Formula  System  Theory  Remark  Result
amorphous InZnO_x (In/Zn = 1/2)  In atom (neighbours O at 2.07, 2.09, 2.15, 2.34 and 2.36 Å; H at 2.18 Å; nearest metal Zn at 3.11 Å; 2.18 Å from the defect) at interstitial H (charge 0; as H on metal; nearest metals Zn at 1.8 Å, Zn at 2.0 Å, In at 2.2 Å, Zn at 3.1 Å and Zn at 3.1 Å)  HSE06 on r2SCAN geometries  a learned potential made the glass; the structure isn't a minimum in HSE06; this form is never the stable one in HSE06  net s spin on the atom (in its PAW sphere) -0.009 electrons; net p spin on the atom (in its PAW sphere) -0.004 electrons; net d spin on the atom (in its PAW sphere) 0.008 electrons
a-InGaZnO4 (cooling rate 270 K/ps)  In atom (bonded to 5 O; 3.92 Å from the defect) at interstitial H (charge -1; as a hydroxyl; nearest metals In at 2.5 Å, In at 2.5 Å, In at 2.8 Å, Zn at 2.8 Å and In at 3.0 Å)  HSE06 on r2SCAN geometries  such values missed their lab check, which had only other elements; a learned potential made the glass; metals trap two of the electrons, and in HSE06 such forms are almost never as stable as charge +1  quadrupole coupling C_Q of ¹¹⁵In 361 MHz